Simulation summary

crystal, symmetry, case, functional, formation energy [eV atom⁻¹], lab value
AlCeSi2, P-3m1, -, DFT (r2SCAN), -0.5, -
Ti2CF2, R-3m, -, rev-vdW-DF2, -2.3, -
ScCsO2, P21/c, -, DFT (r2SCAN), -2.8, -
Cu2RbBr3, Cmcm, -, r²SCAN+rVV10, -0.9, -
Hg2Mg, I4/mmm, -, DFT (PBEsol), -0.2, "formation enthalpy -60.5 kJ/mol (298 K, Knudsen effusion mass spectrometry)"
PtLu, Cmcm, -, DFT (r2SCAN), -1.4, "PtLu (Pnma): formation enthalpy -236.8 kJ/mol (298 K, high temperature calorimetry)"
AlZn2AgS4, I-42m, -, hybrid DFT (HSE06), -0.9, -
Ruddlesden-Popper ZrBa2O4, -, -, r²SCAN+rVV10, -3.4, -
FeCa2O3Cl, P4/nmm, -, r²SCAN+U+rVV10, -2.6, -
Li2Hf4Tc3, I4/mmm, -, r²SCAN+rVV10, -0.3, -
Rb2ZrO2S, Cmcm, -, r²SCAN+rVV10, -2.5, -
W5Zn2C4, R3m, -, DFT (r2SCAN), -0.1, -
Ni2Ta9S6, P-62m, -, DFT (r2SCAN), -0.8, -
AuCoO2, R-3m, -, DFT (r2SCAN), -0.9, -
LuSbO4, I-4m2, -, r²SCAN+rVV10, -2.6, -
lithium indium oxide, Pna21, -, r²SCAN+rVV10, -1.9, -
sodium orthoplumbate, P-1, -, DFT (r2SCAN), -1.4, -
Mg2Ca3Sb2Te2, R-3m, -, DFT (r2SCAN), -1.3, -
Ir5Mg2B2As, P4/mbm, -, DFT (r2SCAN), -0.5, -
NpYO4, R-3m, -, DFT (r2SCAN), -3.6, -
VRe2Si2, I4/mmm, -, DFT (r2SCAN), -0.4, -
AlRuU, P-62m, ISPIN = 1, DFT (r2SCAN), -0.3, -
Rh6MgAs4, P-6m2, -, DFT (PBE), -0.5, -
Ta2Se3, R3m, -, r²SCAN+rVV10, -0.9, -
V2BaAs2, I4/mmm, -, DFT (PBEsol), -0.7, -
monocalcium aluminate, P2/m, -, DFT (r2SCAN), -3.2, CaAl2O4 (P21/c): formation enthalpy -2326.3 kJ/mol (298.15 K)
La2As, I4/mmm, -, DFT (PBE), -1.0, -
Pb2PtRhRb, I-4m2, -, DFT (PBE), -0.1, -
AlScMg2O5, R3m, -, DFT (r2SCAN), -3.3, -
ZnPtV2O8, Pmma, -, DFT (r2SCAN), -1.9, -
NbPtS2, P-6m2, -, DFT (PBE), -0.8, -
BaNaP7, P21/m, -, r²SCAN+rVV10, -0.5, -